DFT results

KCdFBrCl (Pm, #6) (Pm order with 57% unlike pairs) was studied in HSE06, where its theoretical energy band gap equals 4.65 eV. Ca2Hf2ZrO8 (C2/m, #12) was studied in r²SCAN, where its theoretical energy band gap equals 4.50 eV. Within HSE06, MgZn4Se2Te3 (R3m) is found to have a theoretical energy band gap of 1.61 eV. Zr6CrSb2 (P-62m, #189) was studied in r²SCAN, where its theoretical energy band gap equals 0.00 eV.